Calculated properties

compound	space group	method	remark	result
RbZnInBr6	P312	DFT (PBEsol)	-	harmonic mean of the directional hole effective masses 1.400 m₀; Voigt–Reuss–Hill shear modulus 6.16 GPa; polycrystalline Young's modulus (Hill) 16.28 GPa; C11 32.57 GPa; C12 15.09 GPa
RbGeH₃ (germylrubidium)	P2₁/m, monoclinic	DFT (LDA)	-	harmonic mean of the directional hole effective masses 1.333 m₀; Voigt–Reuss–Hill shear modulus 8.50 GPa; polycrystalline Young's modulus (Hill) 21.74 GPa; highest Γ-point phonon frequency of the simulation cell 1736 cm-1; ν_VRH 0.279; speed of sound (longitudinal, polycrystalline) 2.922 km/s
Cu₂MgSiS₃Se	Cm, monoclinic	MS0	-	harmonic mean of the directional hole effective masses 0.737 m₀
Mg₃BeTe₂S₂	Cm, monoclinic	DFT (r2SCAN)	-	harmonic mean of the directional hole effective masses 0.617 m₀; highest Γ-point phonon frequency of the simulation cell 467.0 cm-1; excess enthalpy over a mechanical mixture of Cm BeMg₃Te₄ and Cm BeMg₃S₄ 67.52 meV/atom
LuHBrI	P63mc	r²SCAN+rVV10	-	harmonic mean of the directional hole effective masses 0.853 m₀
CuMgNaF₆	P312, trigonal	DFT (LDA)	doubtful	harmonic mean of the directional hole effective masses 5.798 m₀
SnBaKRbI₆	R3, rhombohedral	hybrid DFT (HSE06)	-	harmonic mean of the directional hole effective masses 1.153 m₀; Voigt–Reuss–Hill shear modulus 4.22 GPa; polycrystalline Young's modulus (Hill) 11.46 GPa; C11 20.44 GPa; C12 12.47 GPa; C13 11.06 GPa
Pt₃ZrS₈	P3̄m1, trigonal	rVV10	-	harmonic mean of the directional hole effective masses 0.924 m₀; Voigt–Reuss–Hill shear modulus 24.14 GPa; polycrystalline Young's modulus (Hill) 61.36 GPa; C11 135.1 GPa; C12 44.79 GPa
Na₂RbKS₂	P4mm, tetragonal	AM05	doubtful	harmonic mean of the directional hole effective masses 1.461 m₀
Sr₂Ta₂O₇ (strontium pyrotantalate)	C2/m, monoclinic	DFT (LDA)	-	harmonic mean of the directional hole effective masses 1.540 m₀
AlGaPbO₄	P4/nbm, tetragonal	DFT (PBEsol)	-	harmonic mean of the directional hole effective masses 0.858 m₀; Voigt–Reuss–Hill shear modulus 28.69 GPa; polycrystalline Young's modulus (Hill) 76.29 GPa; C11 123.1 GPa; C12 36.42 GPa
ZnSrTeO₅	C2/c, monoclinic	EV93	-	harmonic mean of the directional hole effective masses 2.001 m₀
Cu₂MgSiS₄	I4̄2m, tetragonal	DFT (PBEsol)	-	harmonic mean of the directional hole effective masses 0.615 m₀; Voigt–Reuss–Hill shear modulus 30.14 GPa; polycrystalline Young's modulus (Hill) 80.77 GPa; C11 113.7 GPa; C12 76.87 GPa
MgLiRbSe₂	I4̄m2, tetragonal	DFT (PBEsol)	-	harmonic mean of the directional hole effective masses 1.033 m₀; Voigt–Reuss–Hill shear modulus 13.89 GPa; polycrystalline Young's modulus (Hill) 35.31 GPa; C11 58.16 GPa; C12 8.51 GPa
MgCa₂AsClI₂	Pm, monoclinic	DFT (r2SCAN)	doubtful	harmonic mean of the directional hole effective masses 1.174 m₀
AlInSe₃	Cc, monoclinic	r²SCAN+SOC	doubtful	harmonic mean of the directional hole effective masses 1.939 m₀